Computed values

compound  space group  system  theory  remark  result  measured
(11-20) MgO<sub>2</sub>Zn surface  P3m1, trigonal  6.5-Å-thick slab  PBE  -  E<sub>vac</sub> − E<sub>CBM</sub> 3.34 eV  -
Al2NP  R3m  neutral Al vacancy (3-fold site), 28-atom cell, from the pure elements  PBEsol  -  defect formation energy 2.93 eV  -
AsClCuSc  R3m, rhombohedral  two-dimensional crystal, 1L  PET-OMat-S (machine-learned potential)  doubtful: it includes the strain energy of another functional's geometry  formation enthalpy -0.75 eV per atom  -
NiO8Cl2  R-3  -  rev-vdW-DF2  -  volume 12.6 Å³ per atom  -
(0 1 0) MoNbW surface  Fmm2, orthorhombic  4.5-Å-thick slab  PBEsol  -  theoretical band gap 0.00 eV  -
CuPt-ordered InGaSb2  R3m  Sn substituting for In, 25% Sn  PBE+D3  -  DOS within ~0.4 eV of E<sub>F</sub> 0.175 states/eV per atom  -
(11-20) Al<sub>2</sub>AsInN<sub>2</sub> surface  P3m1, trigonal  8.7-Å-thick slab  PBEsol  -  mean nearest-neighbor separation 2.004 Å; distance between the top and bottom atomic planes of the slab 8.360 Å; separation of the closest pair of atoms 1.824 Å  -
Ag2CdO4  I41/amd  neutral Ag vacancy, 28-atom cell  PBE  doubtful  total spin moment per cell 2.999 μB  -
tetrapalladium sulfide (Pd<sub>4</sub>S)  P-42<sub>1</sub>c, tetragonal  (1 0 0) surface plane, 7.7-Å-thick slab  PBE  -  E<sub>vac</sub> − E<sub>F</sub> 4.65 eV  -
HfZrC2  P4/mmm  -  SevenNet-l3i5 (machine-learned potential)  -  bulk modulus B<sub>0</sub> 233 GPa  -
Al<sub>4</sub>GaInN<sub>6</sub>  P1, triclinic  -  PBEsol  -  hole conductivity effective mass (directional harmonic mean) 0.712 m0; mixing enthalpy with respect to R3 InGa<sub>5</sub>N<sub>6</sub> and R3 InAl<sub>5</sub>N<sub>6</sub> -1.658 meV atom⁻¹  -
Ge<sub>2</sub>N<sub>8</sub>SiSn<sub>3</sub>  Pm, monoclinic  -  PBEsol  -  electron band mass 0.21 m0  -
CdMgO<sub>4</sub>Zn<sub>2</sub>  Amm2, orthorhombic  -  PBE+D3  -  theoretical band gap 0.76 eV  -
C<sub>3</sub>Hf<sub>2</sub>Ti  I4/mmm, tetragonal  boron at the carbon position (next to 5 Hf and 1 Ti), site fraction 1/15  PET-MAD-S 1.6 (machine-learned potential)  -  substitution energy E<sub>sub</sub> 1.49 eV  -
germanium diiodide (GeI<sub>2</sub>)  -  two-dimensional crystal  PBE  -  E<sub>vac</sub> − E<sub>CBM</sub> 3.64 eV  -
MgSnAs2  R3m  (11-20) surface, 4.3 Å film  MACE-MPA-0 (machine-learned potential)  -  E<sub>surf</sub> 0.42 J m-2  -
(0 0 1) N<sub>5</sub>Ti<sub>4</sub>Zr surface  I4/m, tetragonal  6.4-Å-thick slab  PW91  doubtful  DOS within ~0.2 eV of E<sub>F</sub> 0.438 states/eV per atom  -
hexagonal tantalum diboride  -  neutral nitrogen in an interstitial position, biaxial ε<sub>∥</sub> = +0.75% on (0001), 24 atoms/cell  PBE  -  DOS within ~0.4 eV of E<sub>F</sub> 0.294 states/eV per atom  -
Al<sub>5</sub>N<sub>6</sub>Sc  R32, rhombohedral  -  PBE  -  theoretical largest gap near E<sub>F</sub> 2.773 eV; theoretical energy separation between the highest filled and lowest empty states 2.773 eV  -
BaSbBr  Fdd2  (010) surface, 12.8 Å film  PBEsol  -  E<sub>vac</sub> − E<sub>CBM</sub> 3.35 eV  -
marcasite-type nickel diantimonide  -  -  SevenNet-l3i5 (machine-learned potential)  -  formation enthalpy -0.21 eV per atom  formation enthalpy = -74.1 kJ/mol (ε)
(11-20) BInP<sub>2</sub> surface  R3m, rhombohedral  7.3-Å-thick slab  PBE+D3(BJ)  -  E<sub>vac</sub> − E<sub>CBM</sub> 4.42 eV  -
(1 0 0) Al<sub>2</sub>InSb<sub>3</sub> surface  Imm2, orthorhombic  8.9-Å-thick slab  PBEsol  -  ionization potential (IP) 4.80 eV  -
chalcopyrite CuInS2  I-42d  (110) surface, 7.9 Å film  PBEsol+D3  -  theoretical band gap 0.65 eV  bulk CuInS2 (I-42d): band gap = 1.57 eV